Simulation summary

Calculations on an O atom (bonded to C and Ti) of intact adsorbed Ti(OMe)4 on bare alpha-Al₂O₃ (0001) (surface coverage 0.73 nm⁻²) with r2SCAN ΔSCF on r2SCAN+rVV10 geometries (remark: not checked against measurements) yield a core-level O 1s binding-energy shift (relative to O bonded to C and Ti in gaseous Ti(OMe)4) of -0.49 eV, an initial-state part of the O 1s shift (relative to O bonded to C and Ti in gaseous Ti(OMe)4) of 0.68 eV and a final-state (screening) part of the O 1s shift (relative to O bonded to C and Ti in gaseous Ti(OMe)4) of -1.17 eV.
Calculations on substitutional Hf on the Si site complexed with Cu at an interstitial site (Hf_Si–Cuᵢ) in α-quartz SiO₂ (charge +1, atom: O with 1 Si at 1.63 Å, 1 Hf at 1.97 Å and 1 Cu at 2.05 Å, 2.0 Å from the defect) with PBEsol ΔSCF on r2SCAN geometries (remark: such values missed their lab check) yield an O 1s core-level shift relative to the perfect crystal of 0.68 eV.
Calculations on an O atom (in C6H5CoO; bonded to C) of the adsorbed product of the step CoCp(CO)2 → Co(C5H5)(CO)* + CO* on bare Cu(110) surface (surface coverage 0.93 nm⁻²) with r2SCAN ΔSCF on r2SCAN+rVV10 geometries (remark: not checked against measurements; the product may have lower forms) yield an EB(O 1s) plus adsorbate-free surface work function, minus EB of O bonded to C in gaseous CoCp(CO)2 of -3.35 eV, an initial-state part of the O 1s shift (relative to O bonded to C in gaseous CoCp(CO)2, after adding the adsorbate-free surface's work function) of -0.33 eV and a final-state (screening) part of the O 1s shift (relative to O bonded to C in gaseous CoCp(CO)2, after adding the adsorbate-free surface's work function) of -3.02 eV.
With LAK ΔSCF on r2SCAN geometries, we obtain for an added O atom (bonded to 4 Pt at 2.00 to 2.07 Å; 2.9 Å into the electrode from the electrode's outer plane) at interstitial O (2.9 Å into the electrode from the electrode's outer plane) in a stack of HfO₂ (amorphous) between the (111) faces of two platinum electrodes (remark: atoms' shifts narrowly missed their lab check; one small model of the interface; the stack has a lower, rebuilt form; includes a wider rearrangement of the stack; the shift's zero is unsure by a few tenths of an eV; includes this model's interface dipole) a ΔEB(O 1s) relative to the mean EB 3 to 5.5 Å from the metal in amorphous HfO₂ without the defect of 1.10 eV.
Calculations on an O atom (bonded to 1 O at 1.45 Å and 2 Hf at 2.05 to 2.23 Å; bonded to the added O; 0.9 Å into the amorphous HfO2 from the interface) at interstitial O (charge 0; 1.0 Å into the amorphous HfO2 from the interface) in a stack of HfO₂ on In₃GaZn₂O₈ (both amorphous) with PBEsol ΔSCF on HSE06 geometries (remark: atoms' shifts narrowly missed their lab check; one small model of the interface) yield an O 1s core-level shift relative to the same atom in the defect-free structure of 2.37 eV, an O 1s binding-energy shift excluding final-state screening, vs. the same atom with no defect of 1.95 eV and a final-state term of ΔEB(O 1s) relative to the same atom in the defect-free model of 0.42 eV.
With PBEsol ΔSCF on HSE06+D3(BJ) geometries, we obtain for an O atom (bonded to 3 Hf at 2.02 to 2.11 Å; 2.7 Å from the defect's centre; 4.5 Å into the amorphous HfO2 from the other interface) at interstitial H (charge +1; 6.7 Å into the amorphous HfO2 from the interface) in a stack of a-HfO₂ on monolayer WSe₂ (remark: atoms' shifts narrowly missed their lab check; one small model of the interface; includes a wider rearrangement of the stack) an O 1s XPS peak shift toward higher binding energy from the average position inside the amorphous HfO₂ before the defect is introduced of 0.00 eV, an O 1s core-level shift in the initial-state approximation, relative to the average for atoms inside the amorphous HfO₂ in the absence of the defect of -0.10 eV and a final-state term in ΔEB(O 1s), taking the interior mean of the defect-free amorphous HfO₂ as zero of 0.10 eV.
With HSE06 ΔSCF on r2SCAN geometries, we obtain for Y on Zr's site next to interstitial H in monoclinic ZrO2 (space group P21/c) (charge 0, atom: O with 1 H at 0.98 Å, 2 Zr at 2.17 to 2.27 Å, 1 Y at 2.27 Å and 1 O at 2.58 Å, 1.0 Å from the defect) (remark: such values missed their lab check) an O 1s XPS chemical shift vs. the equivalent site in the defect-free crystal of 2.12 eV and an O 1s XPS chemical shift vs. the mean of all oxygen sites in the defect-free crystal of 1.87 eV.
Calculations on an O atom (in C5HF6O2; bonded to C) of reacted hexafluoroacetylacetone (enol) (split into C5HF6O2 (on Zn) and H (on O)) on hydroxylated wurtzite ZnO(10-10), with 3.0 terminal OH, 3.0 bridging OH and 3.0 H₂O per nm² of surface (surface coverage 0.75 nm⁻²) with PBEsol ΔSCF on r2SCAN+rVV10 geometries (remark: not checked against measurements; other products may be lower) yield a shift in O 1s binding energy from O bonded to C in gaseous Hhfac of -2.42 eV.
Calculations on an O atom (bonded to 3 Al at 1.72 to 1.88 Å; 3.5 Å from the defect's centre; 2.8 Å into the amorphous Al2O3 from the interface) at a Ga dangling bond (backed by two As and one O) with added F (charge 0; at the interface) in a stack of Al₂O₃ on In₀.₅Ga₀.₅As(001) with cation termination with HSE06 ΔSCF (remark: atoms' shifts narrowly missed their lab check; one small model of the interface; the alloy is an ordered stand-in) yield an O 1s core-level shift relative to the same atom in the defect-free structure of -0.25 eV.
Calculations on F on O's site next to a vacancy of Sc in cubic Sc2O3 (space group Ia-3) (charge -2, on the Sc site with 6 O at 2.12 Å, atom: O with 3 Sc at 1.97 to 2.08 Å, 2.4 Å from the defect) with PBEsol ΔSCF on r2SCAN geometries (remark: such values missed their lab check) yield an O 1s core-level shift relative to the perfect crystal of -1.14 eV.
Calculations on an O atom (neighbours Ga at 1.87 Å (which has 4 O), Ga at 1.94 Å (5 O), In at 2.29 Å (6 O)) in amorphous In-Ga-Zn-O (In:Ga:Zn = 2:3:1) (non-defective cell, melt-quench realization 5) with r2SCAN ΔSCF (remark: not checked against measurements; a learned potential made the glass) yield an O 1s core-level shift (CLS) from the mean O binding energy in the pristine film of -0.22 eV.
With r2SCAN ΔSCF on HSE06 geometries, we obtain for an O atom (bonded to 1 Zn at 1.88 Å, 1 Ga at 1.92 Å and 1 In at 2.05 Å; 1.7 Å from the defect's centre; 5.9 Å into the amorphous In3GaZn2O8 from the interface) at an O vacancy (charge +2; 6.8 Å into the amorphous In3GaZn2O8 from the interface) in a stack of amorphous Al2O3 on amorphous In3GaZn2O8 (remark: atoms' shifts narrowly missed their lab check; one small model of the interface; includes a wider rearrangement of the stack; an unsure alignment) an O 1s core-level shift relative to the same atom in the defect-free structure of -0.27 eV.